crystal & space group & system & theory & calculated band gap [eV] & lab value \\
\hline
β-anhydrous magnesium chloride & P$\bar{3}$m1 & (0001)-plane biaxial strain: +1.5% & HSE06@PBE & 6.71 & unstrained MgCl2 (R-3m): band gap = 9.2 eV \\
InGa2SbBi2 & P3m1 & +0.75% biaxial strain in the (0001) plane & PBEsol & 0.00 & - \\